| crystal | space group | system | functional | ionization potential [eV] |
|---|---|---|---|---|
| In2SnTeO8 | Cmmm | (010) surface, 10.5 Å film | mTASK | 7.5 |
| BaCaZnAs2 | Cmc2_1 | (110) surface, 4.2 Å film | r2SCAN | 3.4 |
| AgCl | - | (001) film, about 8 Å thick | LDA | 5.5 |
| BaCaZnP2 | Cmc21 | (100) surface, 4.2 Å film | r2SCAN | 2.6 |
| ordered CuIn0.5Al0.5SSe | C2 | (100) surface, 13.8 Å film | LDA | 4.9 |
| AgSn2As3 | Cc | (010) surface, 12.8 Å film | HSE06 | 4.7 |
| Fr2AgAuCl6 | I4/mmm | (100) surface, 14.5 Å film | HSE06 | 7.0 |
| Cs2CuAuCl2Br4 | I4/mmm | (100) surface, 11.2 Å film | HSE06 | 6.4 |